Computed values

orthorhombic Co2NiAgAl4 (space group Cmmm, no. 65) by DFT-PBEsol -> lowest Γ-point phonon frequency excluding acoustic modes (imaginary reported as negative) 92.37 cm^-1
monoclinic CoCu7 (space group P21/m, no. 11) by DFT-PBEsol -> lowest Γ-point phonon frequency excluding acoustic modes (imaginary reported as negative) 45.24 cm^-1
hexagonal Nb2CoNi3 (space group P63/mmc, no. 194) by SevenNet-l3i5 (machine-learned potential) -> lowest Γ-point phonon frequency excluding acoustic modes (imaginary reported as negative) 75.13 cm^-1
tetragonal Ta2MoGa2 (space group P4/mbm, no. 127) by DFT-PBEsol -> lowest Γ-point phonon frequency excluding acoustic modes (imaginary reported as negative) 55.19 cm^-1
orthorhombic BaZnIn4 (space group Cmcm, no. 63) by PET-OMAD-S (machine-learned potential) -> lowest Γ-point phonon frequency excluding acoustic modes (imaginary reported as negative) 37.03 cm^-1
tetragonal Sr4Mg3Al (space group P4/mmm, no. 123) by DFT-PBEsol -> lowest Γ-point phonon frequency excluding acoustic modes (imaginary reported as negative) 54.36 cm^-1
BaPdSn (space group P213) by SevenNet-0 (machine-learned potential) -> lowest Γ-point phonon frequency excluding acoustic modes (imaginary reported as negative) 24.34 cm^-1
orthorhombic In5AsSb4 (space group Imm2, no. 44) by PET-OMat-S+D3(BJ) (machine-learned potential) -> lowest Γ-point phonon frequency excluding acoustic modes (imaginary reported as negative) 26.74 cm^-1